HSE06 on r2SCAN geometries predicts that an O atom (neighbours Ga at 1.85 Å (which has 3 O), Ga at 1.89 Å (4 O), In at 2.13 Å (6 O); 3.24 Å from the defect) at an O vacancy (charge +1; the missing O was bonded to 2 Ga and 1 Zn; nearest metals Ga at 2.3 Å, Zn at 2.7 Å, Ga at 3.2 Å, Ga at 3.3 Å and Zn at 3.5 Å) in InGaZnO4 in the amorphous state (remark: not checked against measurements; a learned potential made the glass; this form is never the stable one in HSE06) has a ¹⁷O isotropic hyperfine coupling constant of -45.3 MHz, a ¹⁷O hyperfine coupling Axx (smallest-magnitude principal value) of -34.6 MHz, a principal ¹⁷O hyperfine coupling constant of intermediate magnitude of -35.2 MHz and a largest-magnitude principal value of the ¹⁷O hyperfine tensor of -66.0 MHz.
r²SCAN predicts that an O atom (neighbours Ga at 1.90 Å (which has 4 O), In at 2.04 Å (4 O), In at 2.21 Å (6 O), In at 2.48 Å (6 O); 3.36 Å from the defect) at an O vacancy (charge +1; the missing O was bonded to 3 In and 1 Ga; nearest metals In at 1.9 Å, In at 2.1 Å, Ga at 2.2 Å, In at 2.7 Å and Ga at 3.3 Å) in amorphous In-Ga oxide (In:Ga = 2:1) (remark: not checked against measurements; a learned potential made the glass; this form is never the stable one in HSE06) has a ¹⁷O isotropic hyperfine coupling constant of -44.7 MHz, a ¹⁷O hyperfine coupling Axx (smallest-magnitude principal value) of -34.8 MHz, a principal ¹⁷O hyperfine coupling constant of intermediate magnitude of -34.8 MHz and a largest-magnitude principal value of the ¹⁷O hyperfine tensor of -64.4 MHz.
r²SCAN gives an O atom (neighbours Zn at 1.93 Å (which has 3 O), Zn at 2.02 Å (4 O), In at 2.17 Å (6 O), In at 2.31 Å (6 O); 2.81 Å from the defect) at an O vacancy (charge +1; the missing O was bonded to 4 Zn; nearest metals Zn at 1.9 Å, Zn at 1.9 Å, Zn at 2.0 Å, Zn at 2.4 Å and Zn at 3.4 Å) in a-In-Zn-O (cation ratio In:Zn = 1:2) (remark: not checked against measurements; a learned potential made the glass; it may ionize in a larger cell; this form is never the stable one in HSE06) a ¹⁷O isotropic hyperfine coupling constant of -42.3 MHz, a ¹⁷O hyperfine coupling Axx (smallest-magnitude principal value) of -35.3 MHz, a principal ¹⁷O hyperfine coupling constant of intermediate magnitude of -35.5 MHz and a largest-magnitude principal value of the ¹⁷O hyperfine tensor of -56.0 MHz.
LAK on r2SCAN geometries predicts that an O atom (neighbours Ga at 1.77 Å (which has 4 O), Ga at 1.85 Å (4 O); 2.72 Å from the defect) at an O vacancy holding one H (charge 0; as H on metal; the missing O was bonded to 3 Ga; nearest metals Ga at 1.7 Å, Ga at 2.2 Å, Ga at 2.3 Å, Zn at 3.2 Å and Ga at 3.5 Å) in a-Ga-Zn-O (cation ratio Ga:Zn = 5:1) (remark: not checked against measurements; a learned potential made the glass; this form is never the stable one in HSE06) has a ¹⁷O isotropic hyperfine coupling constant of -23.7 MHz, a ¹⁷O hyperfine coupling Axx (smallest-magnitude principal value) of -15.9 MHz, a principal ¹⁷O hyperfine coupling constant of intermediate magnitude of -16.2 MHz and a largest-magnitude principal value of the ¹⁷O hyperfine tensor of -39.1 MHz.
LAK on r2SCAN geometries predicts that an O atom (neighbours Ga at 1.85 Å (which has 3 O), Zn at 2.04 Å (4 O), Ga at 2.09 Å (5 O), In at 2.21 Å (5 O); 2.8 Å from the defect) at an O vacancy (charge +1; the missing O was bonded to 1 In, 1 Ga and 2 Zn; nearest metals Ga at 1.7 Å, Zn at 2.3 Å, In at 2.4 Å, Zn at 2.5 Å and Zn at 3.3 Å) in a-In–Ga–Zn–O with cation ratio In:Ga:Zn = 4:1:1 (remark: not checked against measurements; a learned potential made the glass; it may ionize in a larger cell; this form is never the stable one in HSE06) has a ¹⁷O isotropic hyperfine coupling constant of -46.2 MHz, a ¹⁷O hyperfine coupling Axx (smallest-magnitude principal value) of -37.2 MHz, a principal ¹⁷O hyperfine coupling constant of intermediate magnitude of -37.3 MHz and a largest-magnitude principal value of the ¹⁷O hyperfine tensor of -64.0 MHz.
r²SCAN predicts that an O atom (neighbours Ga at 1.85 Å (which has 3 O), Ga at 1.87 Å (5 O), Ga at 1.95 Å (5 O); 3.43 Å from the defect) at an O vacancy holding one H (charge 0; as H on metal; the missing O was bonded to 3 Ga; nearest metals Ga at 1.8 Å, Ga at 2.2 Å, Ga at 2.2 Å, Ga at 3.0 Å and Ga at 3.2 Å) in Ga2O3 in the amorphous state (remark: not checked against measurements; a learned potential made the glass; this form is never the stable one in HSE06) has a ¹⁷O isotropic hyperfine coupling constant of -48.2 MHz, a ¹⁷O hyperfine coupling Axx (smallest-magnitude principal value) of -40.6 MHz, a principal ¹⁷O hyperfine coupling constant of intermediate magnitude of -40.9 MHz and a largest-magnitude principal value of the ¹⁷O hyperfine tensor of -62.9 MHz.
LAK on r2SCAN geometries gives an O atom (neighbours Zn at 1.95 Å (which has 4 O), Zn at 1.97 Å (5 O), Zn at 1.98 Å (4 O); H at 2.20 Å; 2.2 Å from the defect) with the most spin in its sphere at interstitial H (charge 0; as H on metal; nearest metals Zn at 1.6 Å, Zn at 1.7 Å, Ga at 2.6 Å, Zn at 2.7 Å and Zn at 2.9 Å) in a-Ga-Zn-O (cation ratio Ga:Zn = 1:2) (remark: a learned potential made the glass; the structure isn't a minimum in HSE06; this form is never the stable one in HSE06) a ¹⁷O isotropic hyperfine coupling constant of -49.0 MHz, a ¹⁷O hyperfine coupling Axx (smallest-magnitude principal value) of -16.0 MHz, a principal ¹⁷O hyperfine coupling constant of intermediate magnitude of -16.0 MHz and a largest-magnitude principal value of the ¹⁷O hyperfine tensor of -113 MHz.
HSE06 on r2SCAN geometries gives an O atom (neighbours Zn at 2.09 Å (which has 4 O), Ga at 2.12 Å (4 O), In at 2.16 Å (5 O), Zn at 2.32 Å (5 O); 2.39 Å from the defect) at an O vacancy (charge +1; the missing O was bonded to 2 Ga and 1 Zn; nearest metals Ga at 1.5 Å, Ga at 1.6 Å, Zn at 3.0 Å, Zn at 3.1 Å and Zn at 3.5 Å) in amorphous In-Ga-Zn oxide (In:Ga:Zn = 1:3:6) (remark: not checked against measurements; a learned potential made the glass; this form is never the stable one in HSE06) a ¹⁷O isotropic hyperfine coupling constant of -107 MHz, a ¹⁷O hyperfine coupling Axx (smallest-magnitude principal value) of -90.0 MHz, a principal ¹⁷O hyperfine coupling constant of intermediate magnitude of -91.0 MHz and a largest-magnitude principal value of the ¹⁷O hyperfine tensor of -139 MHz.
HSE06 on r2SCAN geometries predicts that an O atom (neighbours Zn at 1.95 Å (which has 4 O), Zn at 1.99 Å (4 O), In at 2.18 Å (5 O), In at 2.40 Å (5 O); 2.5 Å from the defect) at interstitial H (charge 0; as H on metal; nearest metals Zn at 1.7 Å, Zn at 1.7 Å, Ga at 2.7 Å, Zn at 3.1 Å and In at 3.2 Å) in amorphous In-Ga-Zn oxide (In:Ga:Zn = 1:1:2) (remark: a learned potential made the glass; the structure isn't a minimum in HSE06; this form is never the stable one in HSE06) has a ¹⁷O isotropic hyperfine coupling constant of -21.9 MHz, a ¹⁷O hyperfine coupling Axx (smallest-magnitude principal value) of -3.8 MHz, a principal ¹⁷O hyperfine coupling constant of intermediate magnitude of -4.2 MHz and a largest-magnitude principal value of the ¹⁷O hyperfine tensor of -57.6 MHz.
LAK on r2SCAN geometries gives an O atom (neighbours Zn at 1.96 Å (which has 5 O), In at 2.06 Å (4 O), In at 2.10 Å (6 O); 3.04 Å from the defect) at an O vacancy holding one H (charge 0; as H on metal; the missing O was bonded to 2 In and 1 Ga; nearest metals Zn at 1.7 Å, Ga at 1.9 Å, In at 2.4 Å, In at 2.5 Å and In at 3.8 Å) in amorphous In-Ga-Zn oxide (In:Ga:Zn = 1:2:1) (remark: not checked against measurements; a learned potential made the glass; it may ionize in a larger cell; this form is never the stable one in HSE06) a ¹⁷O isotropic hyperfine coupling constant of -14.3 MHz, a ¹⁷O hyperfine coupling Axx (smallest-magnitude principal value) of -9.1 MHz, a principal ¹⁷O hyperfine coupling constant of intermediate magnitude of -9.2 MHz and a largest-magnitude principal value of the ¹⁷O hyperfine tensor of -24.7 MHz.
HSE06 on r2SCAN geometries gives an O atom (neighbours Zn at 1.97 Å (which has 4 O), Zn at 1.98 Å (4 O), Zn at 2.02 Å (4 O), Zn at 2.05 Å (4 O); 2.67 Å from the defect) at interstitial H (charge 0; as H on metal; nearest metals Zn at 1.7 Å, Zn at 1.8 Å, Zn at 3.0 Å, Zn at 3.2 Å and Zn at 3.3 Å) in amorphous Ga-Zn oxide (Ga:Zn = 1:5) (remark: a learned potential made the glass; this form is never the stable one in HSE06) a ¹⁷O isotropic hyperfine coupling constant of -15.7 MHz, a ¹⁷O hyperfine coupling Axx (smallest-magnitude principal value) of -2.9 MHz, a principal ¹⁷O hyperfine coupling constant of intermediate magnitude of -3.1 MHz and a largest-magnitude principal value of the ¹⁷O hyperfine tensor of -41.0 MHz.
LAK on r2SCAN geometries gives an O atom (neighbours Ga at 1.80 Å (which has 4 O), In at 2.12 Å (6 O), In at 2.16 Å (5 O); 5.28 Å from the defect) at an O vacancy holding one H (charge 0; as H on metal; the missing O was bonded to 2 In and 2 Ga; nearest metals Ga at 2.0 Å, In at 2.3 Å, Ga at 2.4 Å, In at 2.4 Å and Ga at 3.4 Å) in amorphous In-Ga oxide (In:Ga = 3:1) (remark: not checked against measurements; a learned potential made the glass; it may ionize in a larger cell; this form is never the stable one in HSE06) a ¹⁷O isotropic hyperfine coupling constant of -57.7 MHz, a ¹⁷O hyperfine coupling Axx (smallest-magnitude principal value) of -47.9 MHz, a principal ¹⁷O hyperfine coupling constant of intermediate magnitude of -48.0 MHz and a largest-magnitude principal value of the ¹⁷O hyperfine tensor of -77.1 MHz.